Computed values

- Sb$_4$S$_2$Se$_3$Te in Pm: rev-vdW-DF2 median optical excitation energy 2.135 eV
- ErZrBi in P4/nmm: MGGAC degree of spin polarisation around E$_F$ -67.40 %, largest local magnetic moment (spin contribution) 2.585 μB
- W$_2$MnPtNi$_2$ in P4mm, +1.6% biaxial strain in the (100) plane: AM05 DOS within ~0.4 eV of E$_F$ 0.923 states/eV per atom, largest local magnetic moment (spin contribution) 2.746 μB
- C4H9N5 in C2/c, -1% biaxial strain in the (001) plane: optB88-vdW m$_e$* 5.49 m_e
- monoclinic Al₂SSeTe in Cm: PBEsol bulk elastic modulus 29 GPa
- Mg$_2$GdAg in I4/mmm, at 1.5 GPa: vdW-DF2 magnetic moment per atom 0.00 Bohr magnetons per atom
- corundum-type V$_2$O$_3$: PBEsol (remark: doubtful: two programs disagree under PBEsol) 589 nm reflectivity 51.15 %, refractive index at 589 nm 2.228, k (589 nm) 2.797, k (193 nm) 1.096
- AsOF in P4$_1$2$_1$2: HSE06 calculated energy gap 3.50 eV
- PtV$_2$SnS$_8$ in P2/m: HSE06+D3(BJ) calculated energy gap 0.00 eV
- CdSnCl$_6$ in R$\bar{3}$: r2SCAN (remark: doubtful) hole conductivity effective mass (directional harmonic mean) 2.107 m_e
- Hf$_3$NbZn$_8$ in P3m1: optPBE-vdW DOS within ~0.4 eV of E$_F$ 0.870 states/eV per atom
- zinc-blende SiGe in F$\bar{4}$3m: HSE06 (remark: doubtful: two programs disagree under PBEsol) ΔE relative to the P4322 configuration 4.975 meV atom⁻¹
- Nb$_3$WAl$_2$C$_2$ in P3m1: PBEsol elastic constant C$_{33}$ 313.3 GPa, elastic constant C$_{44}$ 154.7 GPa, VRH Poisson's ratio 0.233, v$_L$ (polycrystal) 6.693 km s⁻¹, S-wave velocity of the polycrystalline material 3.951 km s⁻¹, Θ$_D$ (elastic) 540.8 K
- CoPt in Pmma, at 20 GPa: EAM (force field) Hill-averaged shear modulus G$_H$ 66.14 GPa, VRH-averaged elastic modulus E 185.1 GPa, VRH Poisson's ratio 0.399, v$_L$ (polycrystal) 4.696 km s⁻¹, S-wave velocity of the polycrystalline material 1.923 km s⁻¹, Θ$_D$ (elastic) 284.7 K [experimental value: CoPt (phase not stated) at ambient pressure: Young's modulus = 196.13 GPa (tempered after quenching, partly ordered)]
- In$_6$GaP$_7$ in R3: HISS calculated direct band gap 2.045 eV, hole conductivity effective mass (directional harmonic mean) 0.210 m_e
- Fe$_3$Pt$_4$Ga in Pmmm: HISS calculated energy gap 0.00 eV
- 4H-Ge in P63/mmc, +1.5% shear strain between [11-20] and [1-100]: AM05 (remark: doubtful: the k-mesh, or the interpolation on it, may be too coarse) 589 nm reflectivity 49.35 %, refractive index at 589 nm 5.014 [experimental value: unstrained Ge (diamond, Fd-3m): refractive index = 4 (298 K)]
- Sc2Cu2GeSiSb2 in P-4m2: WC DOS within ~0.2 eV of E$_F$ 0.454 states/eV per atom
- Fe$_7$Mn in Pmmm: PBEsol+SOC magnetic moment per atom 2.15 Bohr magnetons per atom
- Fe9CoPt2 in C2/m, +1.5% biaxial strain in the (001) plane: PBEsol magnetic moment per atom 2.24 Bohr magnetons per atom
- Cu$_2$SnTe$_3$ in Imm2, at 3 GPa: PET-OMat-S (machine-learned potential) volume per atom 27.8 A^3/atom
- MnCu$_{14}$Sn in P4/mmm: HSE06 heat of formation -0.01 eV/atom
- MgIn$_2$CdCl$_6$ in R3: HSE12 calculated energy gap 3.71 eV
- AgIn$_4$I$_5$ in R$\bar{3}$m: r2SCAN m$_e$* 0.41 m_e